Computed values

A surface Mg atom (bonded to 5 O, and to O of the adsorbate; 0.1 Å above the adsorbate-free surface's top heavy atom) beside intact adsorbed acetic acid on bare (100) face of MgO (adsorbed at a surface density of 0.71 × 10¹⁴ per cm²) was studied in r2SCAN ΔSCF on r2SCAN+rVV10 geometries (remark: its calibration, in a metal, may not carry over; at best metastable, as a reacted form is lower), where its core-level Mg 2p3/2 binding energy (from the vacuum level of the adsorbate-free surface, calibrated to one measured line) equals 53.71 eV.